Q: What does rev-vdW-DF2 give for Si* on Ru(0001) with 11.8 pre-adsorbed O* per nm² (slab area 1.02 × 10⁻¹⁴ cm² per cell)?
A: The net QTAIM charge on the adsorbate is 0.61 e, the adsorbate-induced work function change is -0.22 eV and the largest harmonic frequency of the adsorbed species is 330 1/cm.

Q: What does rev-vdW-DF2 give for adsorbed Mo(c-CCHCHCHCH)(CH2CHCH2)(CO)2 on Mo(321)?
A: The net QTAIM charge on the adsorbate is -3.80 e, the ΔΦ (after minus before adsorption) at one adsorbate per 1.67 nm² is -0.44 eV and the largest harmonic frequency of the adsorbed species is 3105 1/cm.

Task: estimate the r2SCAN+rVV10 result for ZrCp(NMe2)3 adsorbed on bare Rh(111) (adsorbed without dissociation, 1.01/nm²).
Answer: net atoms-in-molecules (Bader) charge on the adsorbate 0.21 e and work function shift upon adsorption -1.95 eV

Q: What does r2SCAN+rVV10 give for BCl3 adsorbed on bare α-quartz SiO2(0001) with siloxane-bridge termination (adsorbed without dissociation, 0.70/nm²)?
A: The net atoms-in-molecules (Bader) charge on the adsorbate is 0.01 e and the vacuum-level change caused by the adsorbate is 0.02 eV.